Q: What does LDA+SOC give for the HfFe2Ge(110) surface (space group Fm-3m) (4.2 Å thick film) (remark: doubtful)?
A: The work function is 4.23 eV.